Computed values

crystal; symmetry; method; result; lab value
BiBa₂Sb₂; #71; r2SCAN+rVV10; "density 6.60 g/cm^3; decomposition energy (negative if stable) -4 meV atom⁻¹; atomization energy per atom 3.54 eV per atom; density of states at the Fermi level 0.43 per eV per atom"; -
Cr2O4F; P4/n; r2SCAN meta-GGA; "density 3.83 g/cm^3; decomposition energy (negative if stable) 17 meV atom⁻¹; atomization energy per atom 4.91 eV per atom"; -
AlZn₂Cu₇; #38; r2SCAN meta-GGA; "density 8.32 g/cm^3; decomposition energy (negative if stable) 1 meV atom⁻¹; atomization energy per atom 3.51 eV per atom; density of states at the Fermi level 0.27 per eV per atom"; -
TaBi₂YBa₄O₁₂; #146; r2SCAN meta-GGA; "density 7.50 g/cm^3; decomposition energy (negative if stable) 9 meV atom⁻¹; atomization energy per atom 5.67 eV per atom"; -
Be₃Au₄; #220; r2SCAN meta-GGA; "density 13.75 g/cm^3; decomposition energy (negative if stable) 163 meV atom⁻¹; atomization energy per atom 3.55 eV per atom; density of states at the Fermi level 0.30 per eV per atom"; -
NiBiPb₆TlSi₆O₂₁; #2; r2SCAN meta-GGA; "density 6.85 g/cm^3; decomposition energy (negative if stable) 21 meV atom⁻¹; atomization energy per atom 5.30 eV per atom"; -
ordered BaAlGe₀.₇₅Si₀.₂₅; #187; r2SCAN+rVV10; "density 4.47 g/cm^3; decomposition energy (negative if stable) 1 meV atom⁻¹; atomization energy per atom 3.97 eV per atom; density of states at the Fermi level 0.46 per eV per atom"; -
zinc oxide; #136; r2SCAN+rVV10; "density 5.53 g/cm^3; decomposition energy (negative if stable) 38 meV atom⁻¹; atomization energy per atom 3.89 eV per atom"; "ZnO (P63mc): cohesive energy 174 kcal/mol, or 3.77 eV per atom (four-coordinate structure); ZnO (zincite, P63mc): density 5.6 g/cm³ (synthetic)"
CaLiBr₃Cl₂; #62; r2SCAN meta-GGA; "density 2.99 g/cm^3; decomposition energy (negative if stable) 50 meV atom⁻¹; atomization energy per atom 3.09 eV per atom"; -
Mo₂V₂H; #115; r2SCAN meta-GGA; "density 8.11 g/cm^3; density of states at the Fermi level 0.396 per eV per atom"; -
Hf2SnO6; Pbcn; r2SCAN meta-GGA; "density 8.69 g/cm^3; decomposition energy (negative if stable) 28 meV atom⁻¹; atomization energy per atom 6.80 eV per atom"; -
Cu2Ta4O11; C2/c; r2SCAN+U; "density 8.16 g/cm^3; decomposition energy (negative if stable) 21 meV atom⁻¹"; -
K₂GeSb₂; #72; r2SCAN+rVV10; "density 3.60 g/cm^3; decomposition energy (negative if stable) 60 meV atom⁻¹; atomization energy per atom 2.69 eV per atom"; -
MgB2N2; R-3m; r2SCAN+rVV10; "density 3.41 g/cm^3; decomposition energy (negative if stable) 377 meV atom⁻¹; atomization energy per atom 5.55 eV per atom"; -
Ag₂PdLi₂; #166; r2SCAN meta-GGA; "density 7.24 g/cm^3; decomposition energy (negative if stable) 30 meV atom⁻¹; atomization energy per atom 2.81 eV per atom; density of states at the Fermi level 0.27 per eV per atom"; -
Co₇Ge; #225; r2SCAN meta-GGA; "density 9.02 g/cm^3; decomposition energy (negative if stable) 65 meV atom⁻¹; atomization energy per atom 4.58 eV per atom; density of states at the Fermi level 0.67 per eV per atom"; -
Zr2BeBN; P63/mmc; r2SCAN meta-GGA; "density 6.14 g/cm^3; decomposition energy (negative if stable) -12 meV atom⁻¹; atomization energy per atom 6.43 eV per atom; density of states at the Fermi level 0.12 per eV per atom"; -
MgNaP₇; #198; r2SCAN+rVV10; "density 2.42 g/cm^3; atomization energy per atom 3.37 eV per atom"; -
TaZrB₄; #71; r2SCAN meta-GGA; "density 9.05 g/cm^3; decomposition energy (negative if stable) 26 meV atom⁻¹; atomization energy per atom 7.28 eV per atom; density of states at the Fermi level 0.22 per eV per atom"; -
Li₂CaO₄; #12; r2SCAN+rVV10; "density 2.76 g/cm^3; decomposition energy (negative if stable) 49 meV atom⁻¹; atomization energy per atom 4.21 eV per atom"; -
Sn₁₁Cu₄Te₁₃; #164; r2SCAN meta-GGA; "density 6.49 g/cm^3; atomization energy per atom 3.07 eV per atom"; -
BeLi₂SiS₄; #112; r2SCAN meta-GGA; "density 2.11 g/cm^3; decomposition energy (negative if stable) 32 meV atom⁻¹; atomization energy per atom 4.12 eV per atom"; -
Cu₂Hf₂Y; #139; r2SCAN meta-GGA; "density 9.87 g/cm^3; decomposition energy (negative if stable) 41 meV atom⁻¹; atomization energy per atom 5.07 eV per atom; density of states at the Fermi level 0.70 per eV per atom"; -
Ta3Se2; I4/mmm; r2SCAN+rVV10; "density 12.00 g/cm^3; decomposition energy (negative if stable) 37 meV atom⁻¹; atomization energy per atom 6.67 eV per atom; density of states at the Fermi level 0.35 per eV per atom"; -
orthorhombic indium tungstate; -; r2SCAN meta-GGA; "density 5.08 g/cm^3; decomposition energy (negative if stable) 9 meV atom⁻¹; atomization energy per atom 5.86 eV per atom"; -
NbSiO₄; #141; r2SCAN meta-GGA; "density 4.80 g/cm^3; decomposition energy (negative if stable) 101 meV atom⁻¹; atomization energy per atom 6.55 eV per atom"; -
Sn₂Ir₂La; #129; r2SCAN meta-GGA; "density 11.51 g/cm^3; decomposition energy (negative if stable) -22 meV atom⁻¹; atomization energy per atom 5.59 eV per atom; density of states at the Fermi level 0.527 per eV per atom"; -
HfGa₃ZnN₅; #160; r2SCAN+rVV10; "density 7.50 g/cm^3; decomposition energy (negative if stable) 8 meV atom⁻¹; atomization energy per atom 5.06 eV per atom"; -
Ag4Bi2O5; Pnna; r2SCAN+rVV10; "density 8.54 g/cm^3; decomposition energy (negative if stable) 258 meV atom⁻¹; atomization energy per atom 3.36 eV per atom"; -
pyrochlore gadolinium hafnate; -; r2SCAN meta-GGA; "density 8.91 g/cm^3; decomposition energy (negative if stable) -2 meV atom⁻¹; atomization energy per atom 7.51 eV per atom"; -
zinc nitride fluoride; #33; r2SCAN meta-GGA; "density 4.20 g/cm^3; atomization energy per atom 3.16 eV per atom"; -
Pt₂ZnCaO₆; #65; r2SCAN meta-GGA; "density 8.35 g/cm^3; decomposition energy (negative if stable) 87 meV atom⁻¹; atomization energy per atom 4.54 eV per atom"; -